DFT results

Compound & Symmetry & Case & Theory & Remark & γ_surf [J/m²] \\
\hline
tetragonal Fe6CoAl(001) & P4/mmm & - & DFT (r2SCAN) & - & 2.26 \\
α-TeO2(201) & - & - & DFT (r2SCAN) & - & 0.47 \\
Li2SrSiSe4 & I-42m & (001) surface & r2SCAN+rVV10 & - & 0.63 \\
La2MgGeO6 & R-3 & (01-15) surface & DFT (r2SCAN) & - & 1.43 \\
orthorhombic SrPd4Si(100) & Pnma & - & DFT (r2SCAN) & - & 1.25 \\
Sr2Nb5O9 & P4/mmm & (001) surface & DFT (r2SCAN) & - & 1.16 \\
cubic AgAsF6(111) & Fm-3m & - & DFT (r2SCAN) & - & 0.11 \\
cubic spinel ZnIn2O4(100) & - & alternative termination & DFT (r2SCAN) & may be polar & 1.53 \\
Hf2BeSi & P21/m & (20-1) surface & DFT (r2SCAN) & - & 2.37 \\
cubic Ti6PtIn(211) & Pm-3 & - & DFT (r2SCAN) & - & 1.94 \\
tetragonal Pb2HfTiO6(001) & I4mm & - & DFT (r2SCAN) & - & 0.85 \\
orthorhombic Sb2Te3(201) & Pnma & - & r2SCAN+rVV10 & - & 0.23 \\
Rb3Hg4Bi2 & C2/m & (112) surface & r2SCAN+rVV10 & - & 0.35 \\
hexagonal SrCu6As4(11-21) & P-6m2 & - & DFT (r2SCAN) & - & 0.48 \\
Cs2MoI6 & Fm-3m & (111) surface & r2SCAN+rVV10 & - & 0.16 \\
triclinic Cr6O11(010) & P-1 & - & DFT (r2SCAN) & - & 1.45 \\
AgAu7Al2 & I4/mmm & (103) surface & DFT (r2SCAN) & - & 0.92 \\
triclinic Fe2Co13(02-3) & P-1 & - & DFT (r2SCAN) & - & 2.42 \\
CuAl2-type FeSn2(112) & - & - & DFT (r2SCAN) & - & 0.82 \\
tetragonal CdZnTe2(001) & P-4m2 & - & r2SCAN+rVV10 & - & 0.47 \\
CuScSe2 & Pnma & (101) surface & r2SCAN+rVV10 & - & 0.59 \\
Sr4Nb4O11 & P4/mmm & (111) surface & DFT (r2SCAN) & - & 1.29 \\
MgCuP & F-43m & (331) surface & DFT (r2SCAN) & may be polar & 0.84 \\
hexagonal CaPt2B(11-22) & P6_222 & - & DFT (r2SCAN) & - & 1.41 \\
MnF2 & Pbcn & (021) surface & r2SCAN+U & - & 0.64 \\
Cu3SiTe4 & I-42m & (112) surface & r2SCAN+rVV10 & - & 0.62 \\
orthorhombic BaIn2Sb4(001) & Pnma & - & r2SCAN+rVV10 & - & 0.45 \\
calcio-olivine (Ca2SiO4) & - & (010) facet & r2SCAN+rVV10 & - & 1.33 \\
cubic OsSn(110) & P2_13 & - & DFT (r2SCAN) & may be polar & 1.19 \\
tetragonal RbGa3(101) & I-4m2 & - & DFT (r2SCAN) & may be polar & 0.46 \\
chalcopyrite CdGeP2(001) & I-42d & - & r2SCAN+rVV10 & - & 0.97 \\
tetragonal MnIrO4(110) & I4_1md & - & DFT (r2SCAN) & - & 1.83 \\